Simulation summary

Task: estimate the HSE06 result for In$_2$B$_2$N$_3$P (#44) (in the In$_2$B$_2$N$_3$As lattice).
Answer: theoretical smallest direct gap 0.923 eV

Q: What does HSE12 give for Al5PSb4 (R3m) (+1.5% biaxial strain in the (0001) plane, other dimensions held)?
A: The theoretical smallest direct gap is 1.083 eV.

Task: estimate the HSE06 result for Al$_3$BNP$_3$ (#8) ((010) in-plane biaxial strain of -2%).
Answer: theoretical smallest direct gap 1.255 eV and median energy of the optical transitions 5.885 eV

Task: estimate the DD-RSH-CAM result for C$_5$H$_4$N$_2$O$_3$Se$_2$ (#2) (pressure: 2 GPa).
Answer: theoretical smallest direct gap 4.256 eV